low-density amorphous InGaZnO4 (5.53 g/cm³), In atom (with a share of the trapped electrons; neighbours O at 2.08, 2.18 and 2.18 Å; nearest metal In at 2.87 Å; 2.18 Å from the defect) at an O vacancy (charge 0; the missing O was bonded to 3 In and 1 Ga; nearest metals In at 2.2 Å, Ga at 2.2 Å, In at 2.4 Å, In at 2.8 Å and In at 3.0 Å); HSE06 on r2SCAN geometries (remark: such values missed their lab check, which had only other elements; a learned potential made the glass); ¹¹⁵In quadrupole coupling C_Q (eQV_zz/h): -341 MHz; EFG asymmetry parameter η: 0.28